Computed values

compound	symmetry	system	theory	specific surface energy [J m⁻²]
Rb8ZrMo6O24	C2/m	(11-1) surface, ending in half a plane of O over O	r2SCAN	0.21
CdSnSb2	I-42d	(001) surface, ending in half a plane of Sb over CdSn	r²SCAN+rVV10	0.64
triclinic NaP2S6Tb	P-1	(101) slab, outermost layer 2 S, subsurface S	r2SCAN	0.28
orthorhombic Ba3GaSb3 (barium gallium antimonide)	Pnma	(110) slab, outermost layer Ba, subsurface Sb, Ba (out of BaSb), Sb (out of BaSb), Ga, Ba, Sb, Ba, Sb, Ba, Sb and Ga	r²SCAN+rVV10	0.58
wurtz-stannite Ag2CdGeS4	-	(110) slab, outermost layer Cd, subsurface S	r2SCAN	0.27
CaRu2GeC	Cmcm	(112) surface, ending in Ru over Ge	r2SCAN	1.36
cubic Nb-Mn-Rh compound Nb6MnRh	Pm-3	(211) slab, outermost layer 2 Nb, subsurface Nb2MnRh	r2SCAN	2.52
tetragonal Mg-Pt-Au compound Mg5Pt4Au	P4/mmm	(001) slab, outermost layer a half-occupied layer of Au, subsurface Mg	r2SCAN	1.17